Within DD-PBE0 on HSE06 geometries, a Si antisite on the C site next to a C antisite on the Si site in 4H-carborundum (4H polytype, charge +1, spin 1/2, on the hexagonal site of C and the quasi-cubic site of Si, about Cs symmetry, nucleus: Si with 1 C at 1.84 Å and 3 Si at 2.21 to 2.27 Å, part of the defect and with the most spin) (remark: the isotropic part lacks core polarization) is found to have an isotropic ²⁹Si hyperfine coupling a of -15.0 MHz and an axial ²⁹Si hyperfine coupling b (A∥ = a + 2b) of -42.6 MHz.
A Na interstitial defect next to substitutional Au in elemental silicon (charge +1, spin 1/2, about Cs symmetry, nucleus: Si with 4 Si at 2.35 to 2.47 Å and 1 Na at 2.77 Å, 4.46 Å from the atom with the most spin, mean of 2 alike) was studied in DD-PBE0 on HSE06 geometries (remark: the ground state is unsure; the isotropic part lacks core polarization), where its isotropic ²⁹Si hyperfine coupling a equals -8.21 MHz and its axial ²⁹Si hyperfine coupling b (A∥ = a + 2b) equals -2.41 MHz.